1. CuCdPtTiO₆ (P222₁): r2SCAN+rVV10 energy of formation -1.7 eV per atom
2. Ge₇AsTe₆ (R3̄): revTPSS energy of formation 0.0 eV per atom
3. Mg2Ir3Si (P63/mmc): r²SCAN energy of formation -0.6 eV per atom
4. Zn₂Pt₂SnO₈ (Pnnm): r²SCAN energy of formation -1.2 eV per atom
5. ZrSiTe (zirconium silicon telluride) (P4/nmm): r2SCAN+D4 energy of formation -0.9 eV per atom
6. Sc3SnN (Pm-3m): PBEsol energy of formation -1.3 eV per atom
7. CsCdAlAs2 (Pnma): HSE06+D3 energy of formation -0.5 eV per atom
8. CdZnTeS (Pmm2): HSE06 energy of formation -0.7 eV per atom